Calculated properties

At the DFT (LDA) level, S-site As (site 2 of 2) in Mg<sub>3</sub>S<sub>2</sub>Se [P3m1, #156] (1 out of 8) shows a maximum spin magnetic moment on a single atom of 0.307 μ_B.
According to PBE+D3(BJ), N-site C (site 3 of 4) in α-Si<sub>3</sub>N<sub>4</sub> (1 out of 16) (remark: doubtful: it includes the strain energy of another functional's geometry) has a substitutional energy of 3.8 eV.
At the DFT (LDA) level, the (100) surface of ZrNiSi2 [Pmn21] (7.7 Å film) shows a DOS within ~0.2 eV of E<sub>F</sub> of 0.338 states/eV per atom.
At the DFT (LDA) level, S-site Cl (site 7 of 7) in Ta<sub>2</sub>Mo<sub>2</sub>S<sub>7</sub>Se [P3m1, #156] (1 out of 21) (remark: doubtful) shows a DOS within ~0.4 eV of E<sub>F</sub> of 0.305 states/eV per atom.
According to DFT (r2SCAN), Hf substituting for Sb in a sheet of BiSbSe2Te (1 in 7) (remark: doubtful) has a WF of 3.9 eV.
At the revPBE level, Ti<sub>2</sub>HfSiO<sub>8</sub> [Pm, #6] shows a conduction-band effective mass of 1.09 m₀.
At the DFT (PBE) level, the hcp Cs(0001) surface (17.6 Å thick film) shows a ⟨d<sub>NN</sub>⟩ of 5.449 Å, a film thickness (nucleus to nucleus) of 13.23 Å and a separation of the closest pair of atoms of 5.436 Å.
At the PET-OMat-S (machine-learned potential) level, Si<sub>4</sub>GeC<sub>3</sub> [P-43m, #215] shows a polycrystalline transverse sound velocity of 5.641 km/s and a Debye temperature Θ<sub>D</sub> from the average sound velocity of 791.9 K.
According to PET-OMat-S (machine-learned potential), the NiCoSi<sub>2</sub>(110) surface [Pmm2, #25] (4.4 Å thick film) has a surface energy of 1.2 J/m².
At the DFT (PBE) level, InGaTe2 [I222] shows a heat of formation of -0.3 eV atom⁻¹.
According to DFT (PBEsol), S substituting for N in Ti3CN2 [P-3m1] (1 in 8) (remark: doubtful: it includes the strain energy of another functional's geometry) has a substitutional energy of 2.9 eV.
At the DFT (PBE) level, a neutral Si-site vacancy (site 2 of 5) in Ge<sub>5</sub>Si<sub>9</sub> [C2, #5] (Si-rich environment, 28 atoms per supercell) shows a defect formation energy of 3.2 eV.
According to DFT (r2SCAN), the Fe<sub>2</sub>B(101) surface [I4/mcm, #140] (8.0 Å thick film) (remark: doubtful) has a WF of 4.2 eV. Experimentally, Fe2B (I4/mcm) has a work function of 3.3 eV.
At the PET-MAD-S 1.6+D3(BJ) (machine-learned potential) level, SbAs<sub>3</sub>P<sub>4</sub> [P1, #1] (remark: doubtful: it relaxed to a cell whose proportions differ from the given one's by over 8%) shows a heat of formation of 0.1 eV atom⁻¹.
According to DFT (PBE), neutral antisite C on the N sublattice (site 1 of 6) in TiZrHf<sub>6</sub>C<sub>2</sub>N<sub>6</sub> [Pm, #6] (32-atom cell, chemical potentials of the pure elements) has a defect formation energy of 1.2 eV.
At the DFT (PBE) level, Ga<sub>4</sub>In<sub>3</sub>AlO<sub>12</sub> [P-3m1, #164] shows a conduction-band effective mass of 0.21 m₀.
According to DFT (PBEsol), the (11-20) surface of CoRu [R-3m] (6.4 Å film) has a WF of 4.6 eV.
At the DFT (PBEsol) level, a neutral O-site vacancy (next to 1 Mo) in ordered W<sub>0.5</sub>Mo<sub>0.5</sub>O<sub>3</sub> [P4mm, #99] (32-atom host supercell) shows an average outward displacement of the defect's nearest neighbors of 0.451 Å and a largest atomic shift in the host crystal of 0.451 Å.
At the DFT (PBEsol) level, a slab model of the (111) surface of In<sub>2</sub>Au (approximately 11 Å thick, with Si on the outermost In sites) shows a ⟨d<sub>NN</sub>⟩ of 2.788 Å, a thickness between the outermost atoms of 8.830 Å and a nearest-neighbor distance between a substituted site and the rest of the film of 2.733 Å.
At the rSCAN level, the (11-20) face of brizziite (NaSbO<sub>3</sub>) (10.7 Å thick film) shows a CBM depth below vacuum of 4.7 eV.
According to DFT (r2SCAN), the rhombohedral In<sub>2</sub>O<sub>3</sub>(0001) surface (9.8 Å thick film) has a computed E<sub>g</sub> of 1.9 eV. Experimentally, bulk In2O3 (corundum type, R-3c) has a band gap of 3.0 eV (approximate).
According to DFT (PBEsol), a neutral O-site vacancy (site 3 of 8) in ordered Mg<sub>0.5</sub>Zn<sub>0.5</sub>O [Cm, #8] (32-atom host supercell) has a computed maximum bandgap in the neighbourhood of the Fermi energy of 1.481 eV and a computed energy gap between occupied and unoccupied states of 1.481 eV. When Mg0.5Zn0.5O (alloy) is measured, the band gap is 4.5 eV (film).
At the HSE06@PBE level, a neutral Al vacancy in wurtzite AlN [P63mc] (under +2.4% of biaxial strain in the (0001) plane, 48-atom cell) shows a computed maximum bandgap in the neighbourhood of the Fermi energy of 2.876 eV, a computed energy gap between occupied and unoccupied states of 1.179 eV, a total spin magnetic moment of the cell of 3 μ_B and a maximum spin magnetic moment on a single atom of 0.218 μ_B. As measured, undoped AlN (hexagonal, P63mc) has a band gap of 5.9 eV (293 K).
According to DFT (PBE), the VZrSi(100) surface [P4/nmm, #129] (7.4 Å thick film) has a DOS within ~0.2 eV of E<sub>F</sub> of 0.883 states/eV per atom.
At the optB86b-vdW level, the CaF2-type Al<sub>2</sub>Pt(110) surface (12.5 Å thick film) (remark: doubtful: it includes the strain energy of another functional's geometry) shows a surface energy of 1.6 J/m².
At the PBE0@PBE level, the GaAl<sub>2</sub>InAs<sub>3</sub>Sb(010) surface [Cm, #8] (8.3 Å thick film) shows a computed E<sub>g</sub> of 2.3 eV.
According to TPSS, NbTaLi<sub>2</sub>O<sub>6</sub> [R3, #146] (remark: doubtful: it includes the strain energy of another functional's geometry) has a mixing energy relative to LiNbO<sub>3</sub> and LiTaO<sub>3</sub> in the R3c structure of 1.581 meV/atom.
According to DFT (LDA), the (010) surface of SnGeS2 [Cm] (7.7 Å film) has a CBM depth below vacuum of 4.1 eV.
At the DFT (LDA) level, a neutral Ru-on-Mn antisite in MnRu3 [P63/mmc] (24-atom cell) (remark: doubtful) shows a total spin magnetic moment of the cell of 0.004 μ_B and a maximum spin magnetic moment on a single atom of 0.004 μ_B.
According to PW91, the (001) surface of NiAl [Pmmn] (15.3 Å film) has a computed E<sub>g</sub> of 0.0 eV. In the lab, bulk NiAl (CsCl structure, Pm-3m) shows a band gap of 0 eV (metallic, no gap).
At the MACE-MPA-0+D3(BJ) (machine-learned potential) level, Al3InB2P2As4 [C2] shows a bulk elastic modulus of 85 GPa.
According to PET-MAD-S 1.6 (machine-learned potential), monoclinic In2GaAlP4 (010) [Cm, No. 8] (t_film = 6.0 Å) has a surface energy of 0.9 J/m².